Simulation summary

Crystal & Space group & Functional & Result \\
\hline
Al1 Co1 Ni1 Ti1 & Pmmm & PET-OMat-S (machine-learned potential) & VRH shear modulus G 58.43 GPa; Young's modulus (Voigt–Reuss–Hill average) 155.7 GPa; isotropic Poisson ratio (VRH) 0.332; longitudinal wave speed cL in a polycrystal 6.065 km s⁻¹; polycrystalline transverse sound velocity 3.040 km s⁻¹; elastic Debye temperature θD 435.9 K \\
Au1 Br1 O2 Sr2 & R-3m & DFT (PBEsol) & VRH shear modulus G 17.77 GPa; Young's modulus (Voigt–Reuss–Hill average) 47.90 GPa; C11 83.06 GPa; C12 45.12 GPa; C13 33.17 GPa \\
ZrNb2Pt & P42/mmc & PET-OMat-S (machine-learned potential) & VRH shear modulus G 68.13 GPa; Young's modulus (Voigt–Reuss–Hill average) 180.2 GPa; C11 306.0 GPa; C12 120.8 GPa; C13 90.60 GPa; C33 310.4 GPa \\
zinc orthosilicate & I-42m & MACE-MPA-0 (machine-learned potential) & VRH shear modulus G 36.92 GPa; Young's modulus (Voigt–Reuss–Hill average) 98.60 GPa; C11 135.4 GPa; C12 78.35 GPa; C13 86.65 GPa; C33 123.7 GPa \\